Simulation summary

When Pd<sub>4</sub>Sb<sub>2</sub>Sr (#136) is calculated with r2SCAN+rVV10, the crystal density is 9.01 g/cm^3, the energy relative to the most stable decomposition products is 29 meV/atom, the cohesive energy per atom is 4.27 eV/atom and the density of states at the Fermi energy is 0.45 per eV per atom.

When N<sub>3</sub>Y<sub>2</sub>Zr (#139) is calculated with r²SCAN, the crystal density is 6.31 g/cm^3, the energy relative to the most stable decomposition products is 33 meV/atom, the cohesive energy per atom is 6.66 eV/atom and the density of states at the Fermi energy is 0.18 per eV per atom.

We ran r²SCAN on SnTeZr (#129) and found that its crystal density is 7.60 g/cm^3, its energy relative to the most stable decomposition products is -31 meV/atom, its cohesive energy per atom is 4.50 eV/atom and its density of states at the Fermi energy is 0.22 per eV per atom. In the lab, it shows a density of 7.826 g/cm³ (tetragonal, calculated from X-ray cell).

When Te<sub>4</sub>Zr<sub>5</sub> (#87) is calculated with r²SCAN, the crystal density is 7.01 g/cm^3, the energy relative to the most stable decomposition products is -20 meV/atom, the cohesive energy per atom is 5.12 eV/atom and the density of states at the Fermi energy is 0.63 per eV per atom.

When La<sub>6</sub>Si<sub>2</sub>Zn (#71) is calculated with r²SCAN, the crystal density is 5.80 g/cm^3, the energy relative to the most stable decomposition products is 30 meV/atom, the cohesive energy per atom is 4.27 eV/atom and the density of states at the Fermi energy is 0.79 per eV per atom.

When Sc<sub>2</sub>SnTe (#63) is calculated with r²SCAN, the crystal density is 5.68 g/cm^3, the cohesive energy per atom is 4.40 eV/atom and the density of states at the Fermi energy is 0.514 per eV per atom.

We ran r2SCAN+rVV10 on BaCuCl3 (Cmcm) and found that its crystal density is 4.06 g/cm^3, its energy relative to the most stable decomposition products is 87 meV/atom and its cohesive energy per atom is 4.04 eV/atom.

When Bi<sub>4</sub>P<sub>6</sub>Se<sub>18</sub> (#2) is calculated with r2SCAN+rVV10, the crystal density is 5.45 g/cm^3, the energy relative to the most stable decomposition products is -52 meV/atom and the cohesive energy per atom is 3.11 eV/atom.